When Sc4OsCd3 in P4/mmm is calculated with r²SCAN, the cell volume per atom is 20.4 Å³/atom.